| Crystal | Symmetry | Case | Method | Remark | net spin magnetization integrated over the cell [μ_B] | Largest atomic spin magnetic moment [μ_B] |
|---|---|---|---|---|---|---|
| beta-RuP4 | P-1 | V_{P}× defect (site 2 of 6), 30-atom cell | vdW-DF-cx | doubtful: the moment doesn't fit the electron count, so bands are partly filled on this k-mesh | 0.687 | 0.148 |